Simulation summary

Compound; Space group; Functional; Compression modulus [GPa]
MnAsS4; C2/m; r²SCAN+rVV10; 41
Sm3Cu3Sb4; I-43d; r2SCAN; 81
TiCr2S4; C2/m; r2SCAN; 83
CClF3; Cmc21; r²SCAN+rVV10; 9
BaSrSiO4; P21/m; r2SCAN; 58
Ir12MnCr3; P4/mmm; r2SCAN; 310
C16H8Cl2N2O2S2; P-1; r²SCAN+rVV10; 18
SnAu6Mg; P4/mmm; r2SCAN; 117